Formula, Space group, Method, Remark, Hole mass (harmonic mean over directions) [m_e]
HfZr3O8, C2/m, PBE, doubtful, 0.714
trigonal W2Mo2S3Se5, "P3m1, #156", GFN1-xTB (tight binding), doubtful, 0.889